First-principles data

- UOS in P4/nmm, #129: r2SCAN, with faces that PET-OMat relaxed and DFT didn't nanoparticle formation energy at a size of 5 nm, from slabs relaxed only with a machine-learned interatomic potential -2.710 eV/atom